First-principles data

When a short-circuited Pt(001)/PbTiO3(001)/Pt(001) capacitor with a tetragonal P4mm film (17 cation planes thick, ending in PbO, fcc Pt strained to fit the film, single domain, with Ba in place of all the outermost cations at its top interface, polarized away from the top interface) is calculated with r2SCAN+rVV10 (remark: the same calculation in HSE06 missed its lab check; an interface reacted), the electron barrier Φ_e at the interface with negative bound polarization charge is 1.56 eV, the φ_Bn at the interface where P points from the film into the electrode is 0.94 eV, the hole Schottky barrier height with polarization pointing away from the interface is 0.47 eV and the hole injection barrier at the electrode to which the polarization points is 1.09 eV.
When a short-circuited Pt(001)/BaTiO3(001)/Pt(001) capacitor with a tetragonal P4mm film (17 cation planes thick, ending in TiO2, fcc Pt strained to fit the film, abrupt single-domain model) is calculated with RPBE on r2SCAN+rVV10 geometries (remark: the same calculation in HSE06 missed its lab check; carriers spilled into the film in r2SCAN+rVV10, so barriers and fields reflect a pinned band edge, not the interface), the electron barrier Φ_e at the interface with negative bound polarization charge is 0.25 eV, the φ_Bn at the interface where P points from the film into the electrode is -0.28 eV, the hole Schottky barrier height with polarization pointing away from the interface is 1.64 eV and the hole injection barrier at the electrode to which the polarization points is 2.18 eV.
When wurtzite AlN(0001) sandwiched between short-circuited Ti(0001) electrodes (8 cation planes thick, hcp Ti strained to fit the film, single domain) is calculated with HSE06 band edges on the r2SCAN+rVV10 line-up (remark: this method missed its lab check; the electrode is strained by up to 5.9%; an interface reacted), the electron barrier Φ_e at the interface with negative bound polarization charge is 2.19 eV, the φ_Bn at the interface where P points from the film into the electrode is 3.31 eV, the hole Schottky barrier height with polarization pointing away from the interface is 3.51 eV and the hole injection barrier at the electrode to which the polarization points is 2.39 eV.
We ran r2SCAN+rVV10 on a ferroelectric Pca2_1 Hf0.5Zr0.5O2(001) film sandwiched between Mo(110) electrodes under short-circuit conditions (monodomain layer 8 cation planes thick, ordered cation sublattice, +2% strain along both in-plane axes, abrupt junctions, bcc Mo strained to be commensurate with the layer, P taken as the difference from cubic fluorite) (remark: the same calculation in HSE06 missed its lab check) and found that its electron barrier Φ_e at the interface with negative bound polarization charge is 1.53 eV, its φ_Bn at the interface where P points from the film into the electrode is 1.43 eV, its hole Schottky barrier height with polarization pointing away from the interface is 3.03 eV and its hole injection barrier at the electrode to which the polarization points is 3.14 eV.